crystal  system  theory  remark  result
reaction Al(CH3CH(CH2)CH3)2(dmap)* → Al(CH3CH(CH2)CH3)(dmap)* + CH3CH(CH2)CH3* on Al/Cu-terminated θ-CuAl2(101)  dmap: 1-dimethylamino-2-propoxide  rev-vdW-DF2  this method missed its lab check  activation barrier from the adsorbed reactant 0.87 eV; energy of the transition state relative to the gas-phase reactant -0.82 eV
CH3CH2OH(ads) → CH3CH2O(ads) + H(ads) on Ru(0001) at an O precoverage of 9.8 nm⁻²  supercell area of 1.02 nm²  RPBE//rev-vdW-DF2  -  activation barrier from the adsorbed reactant 1.25 eV; reverse activation barrier from the separately adsorbed products 0.68 eV; energy of the transition state less that on the clean surface, both relative to the gas 0.20 eV
H elimination from cyclo[CH2CH2CH2CHCHCH]* on Rh(100) to give chd* + H*  chd: 1,3-cyclohexadiene  rev-vdW-DF2  this method missed its lab check  activation barrier from the adsorbed reactant 0.30 eV
elementary step Ir(acac)(CO)2* → Ir(CH3C(O)CC(CH3)O)(CO)2* + H* on Al-precovered Ir(111) (11.2 Al/nm²)  1.61 nm² cell, acac: acetylacetonate  optB88-vdW//rev-vdW-DF2  the same calculation in rev-vdW-DF2 missed its lab check on clean surfaces' barriers; the surface itself rearranges; a bond is so stretched that an adsorbate may be little more than its pieces; the layer rearranges into a higher form than its reference, and a lower one may exist; it may split as it lands; the barrier may be far too high, as the path may not begin at the reactant's lowest pose; the search may have missed a lower arrangement of the layer; the barrier may be too low, as DFT didn't follow the whole path  activation barrier from the adsorbed reactant 1.32 eV
CH3C(CH)CH3* dissociation to CH3C(C)CH3* + H* on the (110) face of Al-terminated D0₂₃ (ZrAl3-type) ZrAl3  -  optB88-vdW//rev-vdW-DF2  the same calculation in rev-vdW-DF2 missed its lab check  activation barrier from the adsorbed reactant 0.90 eV
the reaction SiH3Cl* → SiH2Cl* + H* on Si-terminated PtSi(011) (axes b < a < c) precovered with 5.1 F per nm²  1.58 nm² cell  r2SCAN+rVV10//rev-vdW-DF2  the same calculation in rev-vdW-DF2 missed its lab check on clean surfaces' barriers; the top lies below the separated reactants or products  activation barrier from the adsorbed reactant 0.44 eV
cyclo[CH(SiI)CHCHCHCH]* dissociating to (Cp)* + SiI* on the nickel/silicon-terminated NiSi(010) surface (axes b < a < c)  -  rev-vdW-DF2  this method missed its lab check  activation barrier from the adsorbed reactant 0.67 eV
reaction MoH2Cp2* → MoH2(cyclo[CCHCHCHCH])(Cp)* + H* on Si-terminated tetragonal MoSi2(112) precovered with 6.1 Cl per nm²  supercell area of 1.65 nm²  r2SCAN+rVV10//rev-vdW-DF2  the same calculation in rev-vdW-DF2 missed its lab check on clean surfaces' barriers; the surface itself rearranges; includes a transfer of charge that depends on the cell, and is probably overstated; the layer rearranges into a higher form than its reference, and a lower one may exist; the search may have missed a lower arrangement of the layer; may include a further rebuilding of the surface  activation barrier from the adsorbed reactant 1.90 eV
the reaction Si3H8* → SiH3SiH2SiH2* + H* on Ru/Si-terminated CsCl-type RuSi(110) precovered with 2.1 tmm per nm²  0.97 nm² cell, tmm: trimethylenemethane  optB88-vdW//rev-vdW-DF2  the same calculation in rev-vdW-DF2 missed its lab check on clean surfaces' barriers; an adsorbate has partly split; it may split as it lands  activation barrier from the adsorbed reactant 1.19 eV
reaction Mo((CH3)3CN)2(N(CH3)2)2* → Mo(CH3C(CH2)(CH3)N)((CH3)3CN)(N(CH3)2)2* + H* on Si-terminated Mo5Si3(110)  -  RPBE//rev-vdW-DF2  the barrier may be too low, as DFT didn't follow the whole path; the reactant is unbound in this method, so this means little  activation barrier from the adsorbed reactant 1.46 eV
the reaction WO2Cl2* → WO2Cl* + Cl* on Si-terminated tetragonal WSi2(112) precovered with 4.8 CH3 per nm²  1.24 nm² cell  rev-vdW-DF2  this method missed its lab check on clean surfaces' barriers; the surface itself rearranges; the layer rearranges into a higher form than its reference, and a lower one may exist; the barrier may be far too high, as the path may not begin at the reactant's lowest pose; the saddle has no imaginary mode on a rigid slab  activation barrier from the adsorbed reactant 1.19 eV
reaction NiCp(NO)* → Ni(cyclo[CCHCHCHCH])(NO)* + H* on Al/Ni-terminated NiAl(110) precovered with 10.7 H per nm²  supercell area of 0.94 nm²  optB88-vdW//rev-vdW-DF2  the same calculation in rev-vdW-DF2 missed its lab check on clean surfaces' barriers; the layer rearranges into a higher form than its reference, and a lower one may exist; the barrier may be too high, as the path starts above the reactants' lowest state  activation barrier from the adsorbed reactant 2.28 eV
H loss from Si3H8* to give SiH3SiHSiH3* and H* on the Si-terminated (111) facet of NiSi2 already carrying 15.6 Ni adatoms per nm²  supercell area of 1.15 nm²  r2SCAN+rVV10//rev-vdW-DF2  the same calculation in rev-vdW-DF2 missed its lab check on clean surfaces' barriers; an adsorbate has partly split; it may split as it lands; the barrier may be far too high, as the path may not begin at the reactant's lowest pose  activation barrier from the adsorbed reactant 0.59 eV
reaction Al(C2H5)3* → Al(C2H5)2* + C2H5* on Al/Ir-terminated IrAl(110) precovered with 2.9 PF3 per nm²  supercell area of 1.02 nm²  optB88-vdW//rev-vdW-DF2  the same calculation in rev-vdW-DF2 missed its lab check on clean surfaces' barriers; a bond is so stretched that an adsorbate may be little more than its pieces; an adsorbed state may be short-lived; it may split as it lands; the barrier may be far too high, as the path may not begin at the reactant's lowest pose; the saddle has no imaginary mode on a rigid slab  activation barrier from the adsorbed reactant 0.36 eV
the reaction Ni(tmeda)Cl2* → Ni(CH3N(CH2)CH2CH2N(CH3)CH3)Cl2* + H* on Al-terminated Ni2Al3(10-11)  tmeda: tetramethylethylenediamine  r2SCAN+rVV10//rev-vdW-DF2  the same calculation in rev-vdW-DF2 missed its lab check; may be bound too weakly, as this method favours another spin; it probably has a faster way to split  activation barrier from the adsorbed reactant 1.41 eV; energy of the transition state relative to the gas-phase reactant -3.06 eV
surface step H2* → 2 H* over mixed Al/Co-terminated CoAl(110) carrying 3.3 N(CH3)2 per nm²  supercell area of 0.91 nm²  RPBE//rev-vdW-DF2  the saddle is mainly another motion than the bond's breaking  activation barrier from the adsorbed reactant 0.22 eV; reverse activation barrier from the separately adsorbed products 1.43 eV; energy of the transition state relative to the gas-phase reactant 0.23 eV
surface reaction SiHCl_ads → SiH_ads + Cl_ads on CoSi2(110), Co/Si termination  -  optB88-vdW//rev-vdW-DF2  the same calculation in rev-vdW-DF2 missed its lab check  activation barrier from the adsorbed reactant 0.37 eV
HI decomposition (HI* → H* + I*) over Cl-modified Mo(110) with 8.9 Cl adatoms per nm²  supercell area of 1.12 nm²  rev-vdW-DF2  this method missed its lab check on clean surfaces' barriers; the layer rearranges into a higher form than its reference, and a lower one may exist; the barrier may be too low, as DFT didn't follow the whole path  activation barrier from the adsorbed reactant 0.51 eV; reverse activation barrier from the separately adsorbed products 1.26 eV; energy of the transition state relative to the gas-phase reactant 0.30 eV
dissociation of adsorbed SiCl3 into SiCl2* and Cl* on Ni-terminated δ-Ni2Si(100) (lattice parameters b < a < c) bearing 13.4 Si atoms per nm²  supercell area of 1.05 nm²  optB88-vdW//rev-vdW-DF2  the same calculation in rev-vdW-DF2 missed its lab check on clean surfaces' barriers; the surface itself rearranges; the barrier may be too high, as the path starts above the reactants' lowest state; the saddle has no imaginary mode on a rigid slab  activation barrier from the adsorbed reactant 0.64 eV
the reaction Ti(N(CH3)2)4* → Ti(CH3NCH2)(N(CH3)2)3* + H* on Si-terminated C54-TiSi2(111) precovered with 3.9 N(CH3)2 per nm²  1.82 nm² cell  rev-vdW-DF2  this method missed its lab check on clean surfaces' barriers; the search may have missed a lower arrangement of the layer  activation barrier from the adsorbed reactant 1.60 eV; energy of the transition state relative to the gas-phase reactant 1.00 eV
reaction Ti(N(CH3)2)2Cl2* → Ti(CH3NCH2)(N(CH3)2)Cl2* + H* on Al-terminated Al3Ti(110) precovered with 7.1 CH3 per nm²  supercell area of 1.4 nm²  r2SCAN+rVV10//rev-vdW-DF2  the same calculation in rev-vdW-DF2 missed its lab check on clean surfaces' barriers; an adsorbed state may be short-lived; the layer has a lower arrangement that the search missed; the program warned about an electronic state; the search may have missed a lower arrangement of the layer; the layer is metastable  activation barrier from the adsorbed reactant 1.94 eV
reaction SiH3N(CH3)2* → N(CH3)2* + SiH3* on Si-terminated MnP-type RhSi(011) (axes b < a < c) precovered with 7.6 Cl per nm²  supercell area of 1.58 nm²  r2SCAN+rVV10//rev-vdW-DF2  the same calculation in rev-vdW-DF2 missed its lab check on clean surfaces' barriers; the layer rearranges into a higher form than its reference, and a lower one may exist  activation barrier from the adsorbed reactant 0.52 eV
conversion of Ru(cyclo[CCHCHCHCHCH])* to Ru* and cyclo[CCHCHCHCHCH]* on RuAl(110) with both Al and Ru in the terminating layer  -  r2SCAN+rVV10//rev-vdW-DF2  the same calculation in rev-vdW-DF2 missed its lab check; an adsorbate's ring lies on the surface, and has nearly left its metal; the saddle has no imaginary mode on a rigid slab; the slab's lower magnetic state isn't used  activation barrier from the adsorbed reactant 1.41 eV
bond scission in CHCHC* yielding CCHC* + H* on Si-terminated HfSi(210) (axes chosen so that b < c < a)  -  RPBE//rev-vdW-DF2  -  activation barrier from the adsorbed reactant 1.25 eV
surface reaction HCHO_ads → HCO_ads + H_ads on Ti5Si3(0001), Si/Ti termination  -  r2SCAN+rVV10//rev-vdW-DF2  the same calculation in rev-vdW-DF2 missed its lab check; run without spin, with rev-vdW-DF2's change with spin added; the program warned about an electronic state  activation barrier from the adsorbed reactant 0.90 eV; energy of the transition state relative to the gas-phase reactant -2.50 eV
surface reaction Hf(NH2)I3(ads) → Hf(HI)(NH)I2(ads) on HfN(100) with Hf/N termination  -  rev-vdW-DF2  this method missed its lab check  activation barrier from the adsorbed reactant 2.85 eV
CH3CHCH2* → CH3CCH2* + H* step on the (001) face of Al/Cu-terminated η2-CuAl, indexed with b < c < a  -  rev-vdW-DF2  this method missed its lab check  activation barrier from the adsorbed reactant 1.22 eV; energy of the transition state relative to the gas-phase reactant -0.05 eV
bond cleavage in CoH(PF3)4* yielding Co(PF3)4* and H* on the Co/Si-terminated (100) facet of CoSi decorated with Si adatoms at 14.1 nm⁻²  supercell area of 1.56 nm²  RPBE//rev-vdW-DF2  the surface itself rearranges; the reactant is unbound in this method, so this means little  activation barrier from the adsorbed reactant 0.44 eV
SiH3CH3* → SiH2CH3* + H* on Si-terminated Mo3Si(110) with 17.7 Si/nm² preadsorbed  supercell area of 1.35 nm²  optB88-vdW//rev-vdW-DF2  the same calculation in rev-vdW-DF2 missed its lab check on clean surfaces' barriers; the search may have missed a lower arrangement of the layer  activation barrier from the adsorbed reactant 0.80 eV; energy of the transition state relative to the gas-phase reactant 0.29 eV